Computed values

MACE-MPA-0 (machine-learned potential) run on PtPd5Ag4 (No. 123), neutral O at an interstitial site (O(i)), 40-atom cell, from the pure elements finished: energy of formation = 1.01 eV
PBEsol run on Cd5ZnS5Te (No. 8), neutral H at an interstitial site (H(i)), 36-atom cell, from the pure elements (remark: doubtful) finished: energy of formation = 1.58 eV
PBEsol run on NaZr2AsTe2 (R-3m), neutral Te interstitial, 24-atom cell, from the pure elements finished: energy of formation = 2.40 eV
LDA run on Na3As-type Na3P, neutral P-site vacancy (V(P)), 24-atom cell, P-rich (remark: doubtful: it includes the strain energy of another functional's geometry) finished: energy of formation = 2.52 eV
LDA run on Sr2AgGeSi2 (No. 69), neutral Ge-on-Si antisite defect (Ge(Si)), 24-atom cell, from the pure elements (remark: doubtful: it includes the strain energy of another functional's geometry) finished: energy of formation = -0.14 eV
HSE06 run on RhAl5 (No. 140), neutral Al-site vacancy (V(Al)) (2-fold site), 48-atom cell, Al-rich (remark: doubtful: it includes the strain energy of another functional's geometry) finished: energy of formation = 1.90 eV
r2SCAN run on Sc3Ir2NiSn3 (P31m), neutral Sn-on-Ir antisite, 27-atom cell, from the pure elements (remark: doubtful) finished: energy of formation = 2.12 eV
PBEsol run on NbV2Ga2 (P4/mbm), neutral Ga vacancy, 30-atom cell, from the pure elements finished: energy of formation = 3.15 eV
r2SCAN+D3(BJ)-ATM run on Ca2Zn3GaGe4 (P-4m2), neutral Zn-on-Ge antisite (site 3 of 3), 30-atom cell, from the pure elements finished: energy of formation = 0.29 eV
r2SCAN+D3(BJ) run on Ca2VO3 (Immm), neutral V vacancy, 36-atom cell, from the pure elements (remark: doubtful: it includes the strain energy of another functional's geometry) finished: energy of formation = 1.12 eV
LDA run on Ga3Al3As4Sb2 (No. 156), neutral As-on-Sb antisite defect (As(Sb)) (next to 3 Al and 1 Ga), 48-atom cell, from the pure elements (remark: doubtful: it includes the strain energy of another functional's geometry) finished: energy of formation = -0.66 eV
PBEsol run on BaPt2Au3 (No. 191), neutral Pt-site vacancy (V(Pt)), 36-atom cell, from the pure elements finished: energy of formation = 0.30 eV
HSE06+D3(BJ) run on Ta2WMoS8 (No. 156), neutral S-on-W antisite defect (S(W)), 48-atom cell, from the pure elements (remark: doubtful: it includes the strain energy of another functional's geometry) finished: energy of formation = 6.54 eV
PBEsol run on VTaO4 (No. 13), neutral O self-interstitial (O(i)), 24-atom cell, from the pure elements finished: energy of formation = 0.20 eV
MACE-MPA-0 (machine-learned potential) run on Sr2Sb2O7 (No. 74), neutral Sb-site vacancy (V(Sb)) (site 1 of 2), 44-atom cell, from the pure elements finished: energy of formation = 13.24 eV
r2SCAN+rVV10 run on Y7CoI12 (No. 148), neutral Y-site vacancy (V(Y)) (6-fold site), 40-atom cell, from the pure elements (remark: doubtful: it includes the strain energy of another functional's geometry) finished: energy of formation = 1.49 eV
AM05 run on SnSi6CGe6 (No. 1), neutral Si-site vacancy (V(Si)) (site 3 of 6), 28-atom cell, from the pure elements (remark: doubtful: it includes the strain energy of another functional's geometry) finished: energy of formation = 1.44 eV
LDA run on Pb5Sn2Se6Te (No. 1), neutral Pb-site vacancy (V(Pb)) (site 1 of 5), 28-atom cell, from the pure elements (remark: doubtful: it includes the strain energy of another functional's geometry) finished: energy of formation = 1.69 eV
SevenNet-l3i5 (machine-learned potential) run on ordered Pt3Ge1.5Si0.5 (No. 12), neutral Pt-on-Ge antisite defect (Pt(Ge)) (8-fold site), 30-atom cell, from the pure elements finished: energy of formation = 1.04 eV
r2SCAN run on Na4CdAs2 (No. 166), neutral Na-site vacancy (V(Na)) (10-fold site), 28-atom cell, from the pure elements finished: energy of formation = 1.99 eV
MACE-MPA-0 (machine-learned potential) run on CaLa2Cu4Si4 (Immm), neutral Cu-on-Si antisite (3-fold site), 33-atom cell, from the pure elements finished: energy of formation = 1.25 eV
r2SCAN+rVV10 run on Ta2W3C5 (No. 187), neutral W-site vacancy (V(W)) (site 2 of 2), 40-atom cell, from the pure elements finished: energy of formation = 6.30 eV
rVV10 run on TaW3Se7Te (No. 156), neutral W-site vacancy (V(W)) (site 3 of 3), 48-atom cell, from the pure elements finished: energy of formation = 4.02 eV
r2SCAN+rVV10 run on TaW3Se5Te3 (P3m1), neutral Se interstitial, 48-atom cell, from the pure elements finished: energy of formation = 3.13 eV
PET-OMat-S (machine-learned potential) run on Zr2FePt9 (No. 123), neutral Fe-on-Pt antisite defect (Fe(Pt)) (site 4 of 4), 24-atom cell, from the pure elements (remark: not the ground state) finished: energy of formation = 0.60 eV
r2SCAN+SOC run on Sc8Se3S4 (No. 12), neutral Sc-site vacancy (V(Sc)) (next to 3 S and 2 Se), 30-atom cell, from the pure elements (remark: doubtful: it includes the strain energy of another functional's geometry) finished: energy of formation = 0.99 eV
PBEsol run on Li2AgMnCl6 (No. 1), neutral Mn-on-Li antisite defect (Mn(Li)) (site 2 of 2), 30-atom cell, from the pure elements finished: energy of formation = 1.65 eV
rSCAN run on SrAg2Si2 (No. 139), neutral Sr-site vacancy (V(Sr)), 25-atom cell, from the pure elements (remark: doubtful: it includes the strain energy of another functional's geometry) finished: energy of formation = 4.00 eV
r2SCAN run on ordered Hf0.75Zr0.25O2 (No. 121), neutral O-site vacancy (V(O)) (next to 1 Hf and 1 Zr), 24-atom cell, from the pure elements (remark: doubtful) finished: energy of formation = 6.42 eV
WC run on BaCuAs (P213), neutral Ba interstitial, 24-atom cell, from the pure elements (remark: doubtful: it includes the strain energy of another functional's geometry) finished: energy of formation = 3.32 eV
PBEsol run on CsLaIn2Br6 (No. 146), neutral Li at an interstitial site (Li(i)), 40-atom cell, from the pure elements finished: energy of formation = 0.24 eV
HSE06 run on Pt7Cu4 (No. 2), neutral Cu-on-Pt antisite defect (Cu(Pt)) (site 2 of 4), 33-atom cell, Cu-rich (remark: doubtful: it includes the strain energy of another functional's geometry) finished: energy of formation = -0.47 eV